With r2SCAN+rVV10, we obtain for F-43m NbRuSb(110) on Fm-3m GeTe(110), fit 4 a work of separation of 1.76 J/m², a shortest distance across of 2.47 Å and an interface dipole of -0.371 eV. With r2SCAN+rVV10 with HSE06 band edges, we obtain for rhombohedral Sr₂NI(101̄4) grown on cubic InAs(110) a valence offset (film less substrate) of -0.316 eV and a conduction offset (film less substrate) of 2.19 eV.